CAM-B3LYP run on dry ice (CO2) finished: computed band gap by CAM-B3LYP = 11.62 eV